compound; symmetry; theory; Im ε_inter at ħω = 3 eV; Im ε_inter at ħω = 5 eV
SnInCa₂; P4/mmm; r²SCAN; 8.9; 6.4